DFT results

aluminum phosphide (AlP) [No. 136], (001)-oriented surface, 15.6 Å film by TASK => ionisation energy 5.9 eV
ordered Sn0.4Ge0.2Si0.4 [No. 12], (100)-oriented surface, 10.4 Å film, hydrogen-capped by LDA => ionisation energy 4.1 eV
SrV3O8 [No. 12], (110)-oriented surface, 14.0 Å film by LDA => ionisation energy 4.8 eV
Ba2MgH6 [Fm-3m], (111) surface, 9.2 Å film by HSE06 => ionisation energy 4.4 eV
scandium niobate (ScNbO4) [No. 12], (110)-oriented surface, 11.1 Å film by HSE12s => ionisation energy 8.3 eV
SnZnS2 [Cm], sheet, 3 layers by HSE06+D3 (remark: doubtful) => ionisation energy 6.3 eV
TaN [I41md], (110) surface, 17.4 Å film by HSE06 => ionisation energy 3.1 eV
Sn3GeS4Se4 [No. 6], sheet, 1 layer by optB88-vdW => ionisation energy 6.3 eV